Calculated properties

orthorhombic CsSrFeO3 (space group Cmce, orthorhombic) by PBE+U -> lattice constant a 5.961 Å, lattice constant b 11.73 Å, lattice constant c 12.71 Å
Rb5Sr2Bi3 (space group I4/mmm) by PET-OMat-S (machine-learned potential) -> energy of formation -0.50 eV/atom
SnGeSb4Te8, two-dimensional (2D) nanosheet by r2SCAN (remark: doubtful) -> electron affinity 4.86 eV
hexagonal Hf7V (space group P-6m2, hexagonal), -2% biaxial strain in the (0001) plane by PBEsol (remark: doubtful) -> energy relative to the unstrained cell 10.06 meV/atom, mean in-plane stress, positive in tension -3.911 GPa
GaN, two-dimensional (2D) nanosheet by revPBE+D3(BJ) -> mean electron mass 0.23 m_e
trigonal AlBNAs (space group P3m1, trigonal) by rev-vdW-DF2 -> volume 14.0 Å³/atom
tetragonal In4P3As (space group P-4m2, tetragonal) by SevenNet-l3i5 (machine-learned potential) -> volume 27.2 Å³/atom
orthorhombic Ba3ZrTi2O9 (space group Cmmm, orthorhombic), +1.6% uniaxial strain along [100] by rigid-ion Morse (force field) -> energy relative to the unstrained cell 2.693 meV/atom, uniaxial stress, positive in tension 3.971 GPa
trigonal Hg3STe2 (space group P3m1, trigonal), -0.75% uniaxial strain along [0001] by PBEsol -> lattice constant a 4.475 Å, lattice constant c 10.86 Å, density 7.837 g/cm³, mean distance to the nearest neighbour 2.681 Å, shortest distance from S to its first shell of neighbours 2.536 Å, longest distance from S to its first shell of neighbours 2.662 Å
tetragonal Al2PSb (space group P4/mmm, tetragonal), at 1.5 GPa by PBE -> volume 19.9 Å³/atom
Y2HfTiO7 (space group Cm), at 5 GPa by r2SCAN0 -> calculated band gap 5.43 eV
SnPbGe2 (space group Pmm2) by PBE -> volume 31.9 Å³/atom
Ga2TeSe, two-dimensional (2D) nanosheet, +1% uniaxial strain in its plane, at right angles to a shortest lattice vector by r2SCAN -> energy relative to the unstrained cell 0.623 meV/atom, uniaxial stress, positive in tension 0.680 N/m
tetragonal PbZrO2Se (space group P4/mmm, tetragonal), at 7.5 GPa by optB88-vdW (remark: doubtful) -> hole mass (harmonic mean over directions) 0.160 m_e
cubic BaCaMgTeO6 (space group F-43m, cubic), on the lattice of BaSrMgTeO6 by HSE06@PBE -> calculated band gap 3.99 eV
Ni4Cd3Si3 (space group Pm) by PBEsol -> volume 14.5 Å³/atom
NiSb (space group P63/mmc), on the lattice of PdSb by r2SCAN -> net moment 0.00 μB/atom
Ti2MoVSi4 (space group Pmm2), -3% biaxial strain in the (010) plane by PET-OMAD-S (machine-learned potential) -> energy relative to the unstrained cell 22.03 meV/atom, mean in-plane stress, positive in tension -9.129 GPa
monoclinic SrAl6HfO12 (space group C2, monoclinic) by SevenNet-l3i5+D3(BJ) (machine-learned potential) -> energy of formation -3.01 eV/atom
trigonal HfTiSi2C4 (space group P3m1, trigonal), -3% biaxial strain in the (0001) plane by GW (G0W0 from PBE) -> calculated smallest direct gap 1.454 eV
orthorhombic MgGeO2 (space group Cmc21, orthorhombic), +0.75% uniaxial strain along [010] by rev-vdW-DF2 -> longest distance from Ge to its first shell of neighbours 2.196 Å, mean transverse strain -0.204 %
L12 PtFe3 (space group Pm-3m) by PBEsol -> net moment 2.08 μB/atom; vs measured: saturation moment per atom = 2.24 μB (Cu3Au type, 0 K, ordered state)
orthorhombic MnNiF4 (space group Cmmm, orthorhombic), -2.4% uniaxial strain along [100] by PBEsol -> net moment 0.50 μB/atom
triclinic TiSn2GeO8 (space group P-1, triclinic) by HSE06 -> calculated smallest direct gap 3.903 eV
chalcopyrite CuGaSe2, +1% uniaxial strain along [001], other dimensions held by PET-OMAD-S+D3(BJ) (machine-learned potential) -> lowest optical phonon at the zone centre (negative if imaginary) 55.97 cm⁻¹
rhombohedral HfTa2Nb2Ge5 (space group R3m, rhombohedral) by r2SCAN -> calculated band gap 0.00 eV
TaMoSSe3 (space group P3m1), -1% biaxial strain in the (0001) plane by PBE+D3(BJ) -> volume 19.5 Å³/atom
monoclinic Sn2ZnO3 (space group C2/m, monoclinic) by LDA -> energy of formation -1.36 eV/atom
Ce2ZrSe6 (space group P-3m1) by SevenNet-0 (machine-learned potential) (remark: doubtful: it relaxed to a cell whose proportions differ from the given one's by over 8%) -> volume 26.4 Å³/atom
tetragonal FeGa2Te4 (space group P-42m, tetragonal), at 1.5 GPa by PBEsol -> volume 28.0 Å³/atom
rhombohedral TlInNP (space group R3m, rhombohedral), at 3 GPa by r2SCAN+SOC -> density of states at the Fermi level 0.154 states/eV per atom
cubic Rb2TaNbO6 (space group Fm-3m, cubic) by rSCAN -> calculated smallest direct gap 2.048 eV